DFT results

SrPbTeO$_{6}$ in P312, no. 149 | rev-vdW-DF2 | calculated smallest direct gap 1.938 eV